With DFT-LDA, we obtain for HgScPd2 (Fm-3m) an electronic density of states near the Fermi level (within about 0.2 eV) of 0.602 states/eV per atom.

With r2SCAN meta-GGA, we obtain for In4Ag3 (I4/mmm) an electronic density of states near the Fermi level (within about 0.2 eV) of 0.334 states/eV per atom.